Simulation summary

Calculations on V3O7 (Pmmn, orthorhombic) with rVV10 (remark: doubtful: the moment doesn't fit the electron count, so bands are partly filled on this k-mesh) yield a highest spin moment of any atom of 0.333 Bohr magnetons.

Calculations on Sn3AuSb2 (I4/mmm, tetragonal) with BEEF-vdW yield a DOS within ~0.4 eV of EF of 0.464 states/eV per atom.

With mBEEF, we obtain for a neutral F interstitial in RbSbTe2 (R3m, rhombohedral) (28-site supercell, all Δμ = 0 relative to the elemental phases) (remark: doubtful: it includes the strain energy of another functional's geometry) an E_form of -2.95 eV.

With PBEsol+D3(BJ), we obtain for MgCu2SiS2TeSe (Cm) a me* of 0.27 m0.

With rMS-RPBEl, we obtain for the (111) surface of Ti3Sb (Pm-3m, cubic) (9.5 Å thick film) (remark: doubtful: it includes the strain energy of another functional's geometry) a surface energy per unit area of 1.40 J m-2.

With r2SCAN, we obtain for the (010) surface of Cu3TiO4 (Cm, monoclinic) (4.4 Å thick film) a surface energy per unit area of 0.86 J m-2.

With SG4, we obtain for Zn2OSe (I-42d) a harmonic average of the effective mass of holes over crystal directions of 0.213 m0.

Calculations on Pt2CuAl (Pmmm) with HSE03 yield a DOS within ~0.4 eV of EF of 0.203 states/eV per atom.